DFT results

crystal, system, theory, remark, result
bilayer of GaSe-type GaInS2 (S-In-Ga-S from the bottom) on PtSe2 sliding from AbC AbbA to AbC BccB stacking, "stacking order: bottom → top, anions: uppercase, in-plane lattices: strained to match", DFT (LDA), not checked against measurements, peak interlayer shear stress (out of AbC AbbA stacking) 507 MPa
parallel bilayer of H-WTe2 on PtS2 sliding from AbC AbA to AbC BcB stacking, "stacking order: bottom → top, anions: uppercase, in-plane lattices: strained to match", DFT (LDA), not checked against measurements, peak interlayer shear stress (out of AbC BcB stacking) 700 MPa
"monolayer SnS₂ on monolayer ZrS₂ (parallel, AbC AbC → AbC BcA sliding)", "stacking order: bottom → top, anions: uppercase, in-plane lattices: strained to match", optB86b-vdW, not checked against measurements, maximum restoring shear stress for interlayer sliding away from AbC AbC stacking 428 MPa